Calculated properties

Within HSE06, Co_Ni (8-fold site) in As₂Ni₃Sb₂ (P2₁/c) (1 in 12) (remark: doubtful: it includes the strain energy of another functional's geometry) is found to have a substitution energy E_sub of 0.61 eV.

Zn_Pt (site 3 of 4) in Pt-Al-Sn compound Pt₉AlSn₂ (P4/mmm) (1 in 36) was studied in GGA-PBEsol, where its substitution energy E_sub equals 0.01 eV.